First-principles data

[RPBE//rev-vdW-DF2] the reaction AlH(CH3)2* + IrF6* → AlH(CH3)2F* + IrF5* on Al/Ir-terminated IrAl(110) (remark: this method puts whole depositions too far uphill; a bond is so stretched that an adsorbate may be little more than its pieces; the surface itself rearranges): ΔE_r (each adsorbed species calculated separately) = -3.05 eV
[RPBE//rev-vdW-DF2] decomposition of adsorbed CH₃CHCH to adsorbed CH₃CCH and adsorbed H on the silicon-terminated (10-11) face of hexagonal MoSi₂ (remark: not checked against measurements): ΔE_r (each adsorbed species calculated separately) = -0.10 eV
[optB88-vdW//rev-vdW-DF2] reaction H₂O* + Cl* → HCl* + OH* on Al-terminated γ-TiAl(110) (remark: not checked against measurements): ΔE_r (each adsorbed species calculated separately) = 0.33 eV
[optB88-vdW//rev-vdW-DF2] the reaction C2H2* + O* → CHC* + OH* on Rh(211) (remark: not checked against measurements): ΔE_r (each adsorbed species calculated separately) = -0.50 eV